First-principles data

MoOCl4(ads) → MoOCl3(ads) + Cl(ads) on Mo(321) at a CO precoverage of 7.2 nm⁻², surface cell area 1.11 nm² by RPBE//rev-vdW-DF2 (remark: the layer rearranges into a higher form than its reference, and a lower one may exist; it may split as it lands) → activation energy from the adsorbed reactant 0.48 eV
the reaction Ru(acac)3* → Ru(CH3C(O)CHC(CH2)O)(acac)2* + H* on Al/Ru-terminated RuAl(110), acac: acetylacetonate by rev-vdW-DF2 (remark: this method missed its lab check; the barrier may be far too high, as the path may not begin at the reactant's lowest pose) → activation energy from the adsorbed reactant 0.32 eV, apparent activation barrier, referenced to the gas-phase reactant -3.67 eV
reaction Ir(hfac)(CO)2* → Ir(hfac)(CO)* + CO* on Ir(111) precovered with 4.3 C2H5 per nm², 1.61 nm² cell, hfac: hexafluoroacetylacetonate by RPBE//rev-vdW-DF2 (remark: the reactant is unbound in this method, so this means little) → activation energy from the adsorbed reactant 0.29 eV
reaction Ru(dmpd)2* → Ru(CH3C(CH)CHC(CH2)CH3)(dmpd)* + H* on Ru(0001) precovered with 10.1 H per nm², 1.59 nm² cell, dmpd: 2,4-dimethylpentadienyl by rev-vdW-DF2 (remark: this method missed its lab check on clean surfaces' barriers; the search may have missed a lower arrangement of the layer) → activation energy from the adsorbed reactant 0.32 eV, change in transition-state energy from the clean surface, with both energies relative to the gas 0.40 eV
Al(CH3)3* dissociation to Al(CH3)2* + CH3* on Rh(111) with 1.9 acac/nm² preadsorbed, 1.57 nm² cell, acac: acetylacetonate by rev-vdW-DF2 (remark: this method missed its lab check on clean surfaces' barriers; an adsorbed state may be short-lived) → activation energy from the adsorbed reactant 0.07 eV
Al–CH3CH(CH2)CH3 bond cleavage in Al(CH3CH(CH2)CH3)Br2* to AlBr2* + CH3CH(CH2)CH3* on the Al-terminated (110) surface of D023-ZrAl3 by rev-vdW-DF2 (remark: this method missed its lab check) → activation energy from the adsorbed reactant 0.42 eV, apparent activation barrier, referenced to the gas-phase reactant -1.77 eV
reaction CoCp2* → Co(Cp)* + (Cp)* on Co/Si-terminated CoSi(100) by RPBE//rev-vdW-DF2 (remark: the path may rise further; only an estimate, as no saddle converged) → activation energy from the adsorbed reactant 1.55 eV, apparent activation barrier, referenced to the gas-phase reactant 1.27 eV
fragmentation of surface-bound SiI2OCH3 into CH3O and SiI2 adsorbates on ZrSi2(021) (Si as the terminating layer, unit cell edges c < a < b) by rev-vdW-DF2 (remark: this method missed its lab check; a lower path, on which other bonds change too, may exist) → activation energy from the adsorbed reactant 0.88 eV
reaction Cu(CH3C(O)CHC(CH2)O)(P(CH3)3)* → Cu(P(CH3)3)* + CH3C(O)CHC(CH2)O* on Al/Cu-terminated θ-CuAl2(101) by RPBE//rev-vdW-DF2 (remark: the saddle has no imaginary mode on a rigid slab; DFT didn't follow the whole path; an earlier saddle may be higher) → activation energy from the adsorbed reactant 0.02 eV
CH3CH2CH* dissociating to CH3CH2C* + H* on Al/Cu-terminated η2-CuAl(001) (b < c < a) by rev-vdW-DF2 (remark: this method missed its lab check) → activation energy from the adsorbed reactant 1.63 eV
dissociation of adsorbed Al(C2H5)3Cl into Al(C2H5)3* and Cl* on Al-terminated NiAl(100) by optB88-vdW//rev-vdW-DF2 (remark: the same calculation in rev-vdW-DF2 missed its lab check) → activation energy from the adsorbed reactant 0.64 eV
the reaction SiH3CH3* → SiH2CH3* + H* on Si-terminated CoSi2(111) precovered with 5.4 CH3 per nm², 1.12 nm² cell by optB88-vdW//rev-vdW-DF2 (remark: the same calculation in rev-vdW-DF2 missed its lab check on clean surfaces' barriers; the surface itself rearranges; DFT didn't follow the whole path) → activation energy from the adsorbed reactant 0.46 eV, Ea of the reverse step, with the products adsorbed apart as the reference 1.32 eV, apparent activation barrier, referenced to the gas-phase reactant 0.01 eV
the reaction CH2CHNH2* → CHCHNH2* + H* on Ni/Si-terminated NiSi(010) (axes b < a < c) by rev-vdW-DF2 (remark: this method missed its lab check) → activation energy from the adsorbed reactant 1.55 eV, apparent activation barrier, referenced to the gas-phase reactant -0.85 eV
the reaction SiH3OCH3* → CH3O* + SiH3* on Si-terminated HfSi(210) (axes b < c < a) by RPBE//rev-vdW-DF2 → activation energy from the adsorbed reactant 0.28 eV, apparent activation barrier, referenced to the gas-phase reactant -0.46 eV
reaction HCl* → Cl* + H* on Si-terminated IrSi(011) (axes b < a < c) precovered with 8.9 Cl per nm², surface cell area 1.57 nm² by rev-vdW-DF2 (remark: this method missed its lab check on clean surfaces' barriers) → activation energy from the adsorbed reactant 0.16 eV, Ea of the reverse step, with the products adsorbed apart as the reference 0.92 eV, change in transition-state energy from the clean surface, with both energies relative to the gas 0.24 eV
the reaction Mo(NH3)(PF3)3* → Mo(NH2)(PF3)3* + H* on Mo/N-terminated β-Mo2N(001) by optB88-vdW//rev-vdW-DF2 (remark: the same calculation in rev-vdW-DF2 missed its lab check; only an estimate, as no saddle converged) → activation energy from the adsorbed reactant 0.56 eV
the reaction Ti(CH3)Cl* → Ti(CH3)* + Cl* on Si/Ti-terminated Ti5Si3(0001) by RPBE//rev-vdW-DF2 (remark: the program warned about an electronic state) → activation energy from the adsorbed reactant 0.46 eV